First-principles data

A neutral In vacancy defect (site 2 of 5) in orthorhombic In2PAs [Pmm2] (32-atom cell, from the pure elements) was studied in N12 (remark: doubtful), where its energy of formation equals 4.16 eV.
The (001) surface of V4SbSe8 [F-43m] (10.2 Å film) was studied in optPBE-vdW, where its electronic density of states near the Fermi level (within about 0.2 eV) equals 0.430 states/eV per atom, its spin polarisation in the vicinity of the Fermi level equals 73.64 % and its max. atomic spin moment ms equals 1.854 Bohr magnetons.
trigonal Hg2Zn2SeTe3 [P3m1] was studied in r²SCAN, where its length of lattice vector a equals 4.402 Å and its c equals 14.55 Å.
Within r²SCAN, TaNbRu6 [I4/mmm] is found to have a length of lattice vector a of 5.478 Å and a c of 15.47 Å.
An Ag-for-Cu substitution (next to 2 Co, 6 Cu and 6 Ti) in tetragonal Ti4CoCu3 [P4mm] (1 in 12) was studied in HSE06, where its ΔE_sub equals 0.49 eV.
A (100)-oriented surface of monoclinic Ti2Al5 [C2/m] (5.7 Å film) was studied in r²SCAN-L (remark: doubtful: it includes the strain energy of another functional's geometry), where its γ_surf equals 1.84 J/m^2.
Within rMS-RPBEl, rhombohedral Al2Mo4W [R3m] is found to have a calculated band gap of 0.00 eV.
A neutral Sb-on-As antisite (site 3 of 4) in Ga4BAs4Sb [R3m] (40-atom cell) was studied in PBEsol, where its calculated energy of the lowest unoccupied state relative to the highest occupied state equals 0.000 eV.